Calculated properties

| formula | symmetry | system | method | result |
|---|---|---|---|---|
| trigonal N2SbU2 | P-3m1, trigonal | (11-20) surface, 3.8 Å thick film | DFT (PBEsol) | DOS within ~0.2 eV of E_F 2.486 states/eV per atom; spin polarization ratio near the Fermi energy 96.74 %; largest on-site spin moment 1.138 Bohr magnetons |
| hexagonal Ag2Pd3Y3 | P6_3/mcm, hexagonal | (10-11) surface, 4.4 Å thick film | DFT (PBEsol) | DOS within ~0.2 eV of E_F 0.594 states/eV per atom |